DFT results

Task: estimate the B2GP-PLYP-D3(BJ)//ωB97X-D3(BJ) result for gaseous SiMe(CF3) (name: methyl(trifluoromethyl)silicon) (remark: not checked against measurements).
Answer: vertical ionization energy 9.33 eV, adiabatic ionisation potential (AIP) 8.80 eV, vertical electron affinity 1.16 eV and anion VDE 1.47 eV

Q: What does PBE0-D3(BJ)//ωB97X-D3(BJ) give for gaseous SbCl2Br (name: bromodichloroantimony) (remark: not checked against measurements)?
A: The vertical ionization energy is 10.20 eV, the adiabatic ionisation potential (AIP) is 9.98 eV, the vertical electron affinity is 0.60 eV, the electron affinity (adiabatic) is 1.95 eV and the anion VDE is 3.59 eV.

Q: What does PBE0-D3(BJ)//ωB97X-D3(BJ) give for gaseous Ir(chd) (name: (1,3-cyclohexadiene)iridium) (remark: not checked against measurements)?
A: The vertical ionization energy is 6.21 eV, the adiabatic ionisation potential (AIP) is 6.02 eV, the vertical electron affinity is 0.51 eV, the electron affinity (adiabatic) is 0.68 eV and the anion VDE is 0.77 eV.

Task: estimate the B2GP-PLYP-D3(BJ)//ωB97X-D3(BJ) result for gaseous FeF(CO)4 (name: tetracarbonylfluoroiron) (remark: not checked against measurements).
Answer: vertical ionization energy 9.12 eV and vertical electron affinity 2.29 eV

Task: estimate the B2GP-PLYP-D3(BJ)//ωB97X-D3(BJ) result for gaseous AcOEt (name: ethyl acetate).
Answer: vertical ionization energy 10.39 eV and adiabatic ionisation potential (AIP) 9.97 eV

Q: What does B2GP-PLYP-D3(BJ)//ωB97X-D3(BJ) give for gaseous HfMe (name: methylhafnium) (remark: not checked against measurements)?
A: The vertical ionization energy is 6.41 eV, the adiabatic ionisation potential (AIP) is 6.37 eV and the vertical electron affinity is 0.00 eV.

Task: estimate the PBE0-D3(BJ)//ωB97X-D3(BJ) result for gaseous GeMe3 (name: trimethylgermanium) (remark: not checked against measurements).
Answer: vertical ionization energy 7.27 eV, adiabatic ionisation potential (AIP) 6.27 eV, vertical electron affinity 0.43 eV, electron affinity (adiabatic) 1.10 eV and anion VDE 1.63 eV

Task: estimate the PBE0-D3(BJ)//ωB97X-D3(BJ) result for gaseous Hf(SiH3)4 (name: tetrakis(silyl)hafnium) (remark: not checked against measurements).
Answer: vertical ionization energy 8.71 eV, adiabatic ionisation energy to the rearranged cation 6.75 eV, vertical electron affinity 1.93 eV, electron affinity (adiabatic) 2.24 eV and anion VDE 2.39 eV

Task: estimate the CCSD(T)//ωB97X-D3(BJ) result for gaseous SiI3 (name: triiodosilyl radical) (remark: not checked against measurements).
Answer: vertical ionization energy 7.91 eV, vertical electron affinity 2.33 eV, electron affinity (adiabatic) 3.25 eV and anion VDE 3.67 eV

Q: What does B2GP-PLYP-D3(BJ)//ωB97X-D3(BJ) give for gaseous La(OH)2 (name: dihydroxolanthanum) (remark: not checked against measurements)?
A: The vertical ionization energy is 5.12 eV, the adiabatic ionisation potential (AIP) is 5.00 eV, the vertical electron affinity is 0.58 eV, the electron affinity (adiabatic) is 0.58 eV and the anion VDE is 0.63 eV.

Q: What does ωB97M-V//ωB97X-D3(BJ) give for gaseous LaCl2I (name: dichloroiodolanthanum)?
A: The vertical ionization energy is 9.65 eV.

Task: estimate the ωB97M-V//ωB97X-D3(BJ) result for gaseous AlBr3(CO) (name: tribromo(carbonyl)aluminium) (remark: not checked against measurements).
Answer: vertical ionization energy 10.52 eV, adiabatic ionisation potential (AIP) 9.98 eV, vertical electron affinity 0.49 eV, electron affinity (adiabatic) 1.67 eV and anion VDE 2.81 eV